| compound | case | method | remark | shortest bond length between an O atom of the adsorbate and an Ta atom of the surface [Å] | shortest bond length between an C atom of the adsorbate and an N atom of the surface [Å] | largest C-O bond length change upon adsorption [Å] | largest O-H bond length change upon adsorption [Å] | largest C-H bond length change upon adsorption [Å] |
|---|---|---|---|---|---|---|---|---|
| HCOOH adsorbed on bare cubic TaN(100), distorted | coverage 0.65 per nm², intact | r2SCAN+rVV10 | the thin slab distorts; the surface is metastable, as it has a lower form; at best metastable, as a reacted form is lower in r2SCAN+rVV10 | 2.09 | 1.46 | 0.205 | -0.002 | 0.000 |